Calculated properties

Formula; Symmetry; Functional; Im ε_inter at ħω = 0.5 eV; Im ε_inter at ħω = 0.75 eV; Im ε_inter at ħω = 1 eV; Im ε_inter at ħω = 1.25 eV; Im ε_inter at ħω = 1.5 eV; Im ε_inter at ħω = 2 eV
Hf2MnAu; P4/mmm; r²SCAN; 91; 65; 41; 29; 22; 12
Co2 Ge1 P1 Y1; I4mm; r²SCAN; 35; 29; 20; 13; 13; 12